compound; space group; theory; remark; effective mass of electrons [m₀]
Sr2AlAsO6; Fm-3m; PBEsol; -; 0.28
Br1 Hg1 Li1 S1; P3m1, trigonal; PBEsol; -; 0.07
stannite Ag2ZnSiS4; -; optPBE-vdW; -; 0.19
Pb5 S1 Se2 Te2; R3m, rhombohedral; r2SCAN; doubtful; 0.15
Ca1 Hg1 Na1 Sb1; F-43m, cubic; PBEsol+D3; -; 0.16
bismuth selenide iodide (BiSeI); C2/m, monoclinic; MS-PBEl; -; 0.22
O5 Se1 Ti3; P31m, trigonal; rVV10; doubtful; 2.13
Pb2Cd2S3Se; R-3m; LAK; -; 0.24
Ba2 Ca2 Ge1 Se8 Si1; Pm, monoclinic; r2SCAN; -; 0.76
Pb1 Se2 Sr1; P4/mmm, tetragonal; vdW-DF-C09; -; 0.14
Ag1 Ba1 Sc1 Te3; Cmcm, orthorhombic; r2SCAN+D3(BJ)-ATM; -; 0.68
NaSrIrH6; P3m1; PBEsol; -; 0.90
Cl6 Cs1 V1; C2/m, monoclinic; r2SCAN; doubtful; 2.54
Al3 In1 P2 Sb2; Cm, monoclinic; r2SCAN+SOC; -; 0.37
Ag2 S3 Se1 Sn1 Zn1; Cm, monoclinic; LAK; -; 0.16
Sr2HfS4; Pbam; PBEsol; -; 0.52